NiZn11Zr in #12 by r²SCAN => volume-normalized absorption cross section of a small nanosphere in water (400–700 nm) 12 μm²/μm³, volume-normalized absorption cross section of a small nanosphere in water (700–1350 nm) 5.1 μm²/μm³
Cs3F7Mo in #127 by r2SCAN+U => E_f -3.0 eV atom⁻¹